| Compound | Case | Method | Remark | Saddle-point energy relative to the isolated reactants [eV] | Barrier height measured from the adsorbed state [eV] | TS energy on the inhibited surface relative to that on the uninhibited surface, each at its best site [eV] |
|---|---|---|---|---|---|---|
| methylated amorphous SiO2 with 2.8 Si-CH3/nm² and 1.4 OH/nm² (model of SiOCH) | reaction O-H* + Ru(cymene)(chd) → O-Ru(cymene)(chd·H)* (Ru(cymene)(chd) = (1,3-cyclohexadiene)(p-cymene)ruthenium) at a full inhibitor layer of acetic acid (bound by AcOH + OH* → C2H3O2* + H2O; 0.7 per nm²), 1.45 nm² cell | r2SCAN+rVV10 | not checked against measurements; from a constrained structure, not a true saddle; one patch of a glass that a learned potential made; the slab may have a lower form | 1.16 | 1.91 | 1.16 |